Simulation summary

r2SCANh, of the electrons alone, at long wavelengths gives NdWN3 (Pna21) a birefringence of 0.324 and a refractive index of 3.223.
r2SCAN, of the electrons alone, at long wavelengths predicts that SrSnSe2 (R-3m) has a birefringence of 0.235 and a refractive index of 2.869.
r2SCAN, of the electrons alone, at long wavelengths predicts that Rb2PdAs2 (Cmcm) has a birefringence of 0.617 and a refractive index of 2.623.
r2SCANh, of the electrons alone, at long wavelengths gives SrNbO2N (Ima2) a birefringence of 0.861 and a refractive index of 2.707.